Simulation summary

Li2MnSiO4 (space group Fmm2), neutral Si-on-Mn antisite, 32-atom cell by PBE+U → net spin moment of the cell 5 μB, largest spin moment on one atom 4.684 μB
B2PN (space group P-4m2), Se substituting for P, 1 in 8 by DFT-PBE (remark: doubtful) → net spin moment of the cell 0.165 μB, largest spin moment on one atom 0.003 μB
MgCd2Zn2O5 (space group R3m), Cu substituting for Cd (site 1 of 2), 1 in 6 by DFT-PBE → net spin moment of the cell 1.008 μB, largest spin moment on one atom 0.547 μB
ordered GeS$_{0.5}$Se$_{0.5}$, neutral Ge antisite on the S site (Ge$_{\mathrm{S}}$) in a sheet, cell size N$_{atoms}$ = 36 by DFT-PBEsol (remark: doubtful: the moment doesn't fit the electron count, so bands are partly filled on this k-mesh) → net spin moment of the cell 1.429 μB, largest spin moment on one atom 0.095 μB